{"formula": "a-Si2N2O slab carrying 1.7 NH2, 3.4 OH and 3.4 NH per nm² of surface", "case": "etch step (*NH)(*O)Si(OH)2 + H2O(g) + H2O(g) → (*NH)Si(OH)3 + *OH + H2O(g) (H2O breaking the Si-O back bond, with a second H2O as the proton's relay; once the site has reacted with 1 H2O), Si center with bond distances of 1.62, 1.63 and 1.66 Å to O and 1.71 Å to N before reaction, 1.66 Å bond cleaved, 1.18 nm² simulation cell", "xc": "r²SCAN+rVV10", "remark": "this method missed its lab check on barriers; a higher saddle may lie on the way; its edge-sharing tetrahedra may be unusually reactive; one patch of a glass that a learned potential made; one site of one small amorphous model; the saddle covers only a later part of the step; the surface is metastable, as it has a lower form", "forward barrier from the adsorbed state [eV]": 2.31, "ΔE‡ measured from the separated reactants [eV]": 0.72}
{"formula": "amorphous In-Ga oxide (In:Ga = 1:2)", "case": "O atom (bonded to 2 In and 1 Ga at 1.85 to 2.21 Å), defect-free, quenched sample 6", "xc": "HSE06 on r²SCAN geometries", "remark": "such values missed their lab check; a learned potential made the glass; the sign means little, as η is near 1", "C_Q(¹⁷O) [MHz]": 5.80}
{"formula": "monoclinic ZrO2", "sg": "P21/c, monoclinic", "case": "lanthanum replacing zirconium neighboring tantalum replacing zirconium, charge +1, spin 1/2, about C1 symmetry, nucleus: Ta with 7 O at 1.90 to 2.33 Å, part of the defect, 2.12 Å from the atom with the most spin", "xc": "PBEsol on HSE06 geometries", "remark": "transition-metal guests' couplings missed their lab check; a lower, rearranged state exists; the PAW potential made test molecules' isotropic parts too large; the isotropic part lacks core polarization", "isotropic hyperfine coupling constant of ¹⁸¹Ta [MHz]": -51.9}
{"formula": "amorphous InGaZnO4 of low density (4.75 g/cm³)", "case": "O atom (neighbours Ga at 1.83 Å (which has 4 O), Ga at 1.93 Å (5 O), Ga at 1.99 Å (5 O); 2.71 Å from the defect) at an O vacancy (charge +2; the missing O was bonded to 1 In and 2 Ga; nearest metals In at 2.0 Å, Ga at 2.7 Å, Ga at 3.0 Å, Ga at 3.2 Å and Ga at 3.7 Å)", "xc": "r²SCAN with a full core hole", "remark": "such values missed their lab check; a learned potential made the glass; includes a lasting rearrangement of the glass", "E_onset(with defect) − E_onset(without defect) for the same atom's O K-edge absorption [eV]": -0.64, "centre-of-gravity shift of the O K-edge absorption spectrum with respect to the same atom in the defect-free cell [eV]": 0.14}
{"formula": "4H-SiC", "sg": "P63mc", "case": "Ca on Si's site, 4H polytype, charge -1, spin 1/2, on the quasi-cubic site of Si, about Cs symmetry", "xc": "hybrid DFT (HSE06)", "total net spin on carbon atoms [electrons]": 0.91, "total net spin on calcium atoms [electrons]": 0.07, "total net spin on silicon atoms [electrons]": 0.03}
{"formula": "vapor-phase protolysis WOCl4 + CH3C(O)OH -> WO(CH3C(O)O)Cl3 + HCl", "xc": "ωB97M-V//ωB97X-D3(BJ)", "remark": "this method missed its lab check on activation energies", "enthalpic barrier at 298 K from infinitely separated reactants along the singlet reaction path [kJ/mol]": -19.4}
{"formula": "hydroxylated β-Ga2O3(010) surface with 5.8 terminal and 5.8 bridging OH groups per nm²", "case": "surface Ga atom (bonded to 5 O, and to O of the adsorbate; 1.7 Å below the adsorbate-free surface's top heavy atom) beside the adsorbed product of the step O-H* + AlMe2(OiPr) → O-AlMe(OiPr)* + CH4, surface coverage 0.73 nm⁻²", "xc": "r²SCAN on r²SCAN+rVV10 geometries", "remark": "the product may have lower forms", "Bader effective charge of gallium in the ground state [e]": 2.00, "Bader charge on Ga in the core-hole state, including the charge of the hole [e]": 2.40}
{"formula": "the reaction CH3* → CH2* + H* on Co/Si-terminated CoSi2(110)", "xc": "RPBE//rev-vdW-DF2", "activation energy (E_a) relative to the adsorbed reactant state [eV]": 0.73}
{"formula": "amorphous In-Ga-Zn oxide (In:Ga:Zn = 1:2:1)", "case": "Ga atom (bonded to 4 O at 1.85 to 1.91 Å) (the higher in coupling of 2 such), defect-free, quenched sample 5", "xc": "HSE06 on r²SCAN geometries", "remark": "such values missed their lab check; a learned potential made the glass", "⁷¹Ga quadrupolar coupling constant C_Q [MHz]": 22.5}
{"formula": "ZnO", "case": "phosphorus replacing oxygen", "xc": "r²SCAN with HSE06 band edges", "remark": "a further charge may be stable; this method missed its lab check", "most positive thermodynamically stable charge state [e]": 5, "minimum stable charge state [e]": -1}
{"formula": "interstitial H near the interface of orthorhombic Hf0.5Zr0.5O2(100) on amorphous Al2O3", "case": "0.9 Å into the orthorhombic Hf0.5Zr0.5O2 from interface 2, bonded to 1 O at charge +1, bonded to 1 Al + 1 Hf + 1 Zr at charge -1", "xc": "HISS", "remark": "one site in one model; the same calculation in HSE06 missed its lab check", "ε(+1/-1) − E_VBM (orthorhombic Hf0.5Zr0.5O2) [eV]": 4.38}
{"formula": "ceria (CeO2)", "sg": "Fm-3m, cubic", "case": "copper replacing cerium", "xc": "hybrid DFT (HSE06)", "remark": "less sure for a partly filled d or f shell; r2SCAN misplaces the host's 4f levels; a lower state may be missing; the host's gap may be too narrow; this method missed its lab check", "(-/2-) charge transition level above the VBM [eV]": 1.77, "(-/2-) charge transition level below the CBM [eV]": 1.86}